DFT results

At the PBEsol on HSE06 geometries level, a vacant Hf site (Vac_Hf) in hafnium silicate (space group I4_1/amd) (charge +2, spin 1, about C2 symmetry, nucleus: Si with 4 O at 1.57 to 1.72 Å, 3.37 Å from the atom with the most spin, mean of 2 alike) (remark: the state is in doubt; the isotropic part lacks core polarization) shows an isotropic ²⁹Si hyperfine coupling a of 0.73 MHz and an axial ²⁹Si hyperfine coupling b (A∥ = a + 2b) of -0.14 MHz. According to DD-PBE0 on HSE06 geometries, the vacancy-B pair (Vac_C–B_C) in 4H-silicon carbide (4H polytype, charge 0, spin 1/2, on the quasi-cubic site of C and the quasi-cubic site of C, about C1 symmetry, nucleus: Si with 3 C at 1.85 to 1.91 Å, with the most spin) (remark: the isotropic part lacks core polarization) has an isotropic ²⁹Si hyperfine coupling a of -174 MHz and an axial ²⁹Si hyperfine coupling b (A∥ = a + 2b) of -23.6 MHz. At the HSE06 level, the H-N pair (H_i–N_O) in sinoite (disilicon dinitride oxide) (charge -1, spin 1/2, about Cs symmetry, nucleus: Si with 4 N at 1.70 to 1.82 Å, with the most spin, mean of 2 alike) (remark: this charge is never the stable one; the isotropic part lacks core polarization) shows an isotropic ²⁹Si hyperfine coupling a of -86.5 MHz and an axial ²⁹Si hyperfine coupling b (A∥ = a + 2b) of -18.5 MHz. According to HSE06, Au on Si's site next to interstitial H in diamond cubic Si (space group Fd-3m) (charge +1, spin 1/2, about C1 symmetry, nucleus: Si with 3 Si at 2.32 to 2.39 Å and 1 Au at 2.36 Å, 4.01 Å from the atom with the most spin) (remark: the isotropic part lacks core polarization) has an isotropic ²⁹Si hyperfine coupling a of -8.03 MHz and an axial ²⁹Si hyperfine coupling b (A∥ = a + 2b) of -6.80 MHz. At the r2SCAN on HSE06 geometries level, Fe in an interstitial position (Fe_i) in β-silicon nitride (space group P6_3/m) (charge -2, spin 1, about Cs symmetry, nucleus: Si with 4 N at 1.71 to 1.79 Å and 1 Fe at 2.35 Å, 2.35 Å from the atom with the most spin) (remark: the isotropic part lacks core polarization) shows an isotropic ²⁹Si hyperfine coupling a of 5.69 MHz and an axial ²⁹Si hyperfine coupling b (A∥ = a + 2b) of -0.28 MHz. At the HSE06 level, F on O's site next to F on O's site in α-quartz SiO2 (space group P3221) (charge +1, spin 1/2, about C1 symmetry, nucleus: Si with 2 O at 1.58 Å and 2 F at 1.59 to 1.86 Å, 2.84 Å from the atom with the most spin) (remark: this charge is never the stable one; the isotropic part lacks core polarization) shows an isotropic ²⁹Si hyperfine coupling a of -139 MHz and an axial ²⁹Si hyperfine coupling b (A∥ = a + 2b) of -14.2 MHz.